Calculations on a fluorine interstitial defect (F_{i}) in monoclinic HfO2 (P2_1/c, monoclinic) (total magnetization (μB): 1 for q = 0, 0 for q = -1, metastable minimum for q = 0) with HISS (remark: such values missed their lab check) yield a vertical luminescence energy for conduction-band electron capture, initial defect charge 0 of 3.04 eV and a vertical electron photoionization energy of the defect in charge state -1 of 6.43 eV.